* Fe-Ir compound FeIr₇ (space group I4/mmm, no. 139), Pt_Fe, 1 in every 4 substituted: r²SCAN (remark: doubtful: it includes the strain energy of another functional's geometry) substitution energy 0.92 eV
* 1T'-tantalum(IV) telluride (space group C2/m, no. 12), La_Ta (site 2 of 2), dopant: La, 16.7%: r2SCAN+D3(BJ)-ATM+SOC density of states within about 0.4 eV of the Fermi level 0.538 states/eV per atom
* Ru-Ni-Al compound Ru₂NiAl₃ (space group P4/mmm, no. 123): GGA-PBEsol volume 12.8 Å³/atom
* Rb (elemental rubidium), (001) surface slab, thickness ≈ 11 Å, In substituted for the outermost Rb: HSE computed band gap 0.00 eV
* ordered Sr₀.₅Ca₀.₅IrSi (space group P4mm, no. 99): MS2 density of states within about 0.4 eV of the Fermi level 0.463 states/eV per atom
* UB₂O₆ (uranyl metaborate) (space group C2, no. 5), nanosheet, 2-layer stack: r2SCAN+D3(BJ) ionization energy 8.28 eV
* BaAuIn2Ge (space group I4mm), (100) surface, 4.7 Å film: HSE work function 3.62 eV
* Fr2Ga3 (space group Fmmm): r²SCAN lattice constant a 8.819 Å, lattice constant b 8.819 Å, lattice constant c 17.63 Å
* Sc-Ni-Cu compound ScNiCu (space group I4mm, no. 107), Pd_Cu, 1 in every 9 substituted: HSE density of states within about 0.4 eV of the Fermi level 0.492 states/eV per atom
* RhGa4 (space group P-421c), (110) surface, 10.5 Å film: HSE (remark: doubtful: it includes the strain energy of another functional's geometry) surface energy 0.77 J/m2
* InAlSe3 (space group Cmc21), neutral Se-on-Al antisite, 30-atom cell, from the pure elements: rVV10 formation energy 3.25 eV
* ordered W₀.₂₅Mo₀.₇₅S₁.₅Te₀.₅ (space group P6̄m2, no. 187), neutral Moᵢ, 36-atom host supercell: r2SCANh (remark: doubtful: the cells may differ in a second way, such as a distortion that only some of them made, so their differences needn't come from the stated change) net spin moment of the cell 2 μB, largest spin moment on one atom 0.817 μB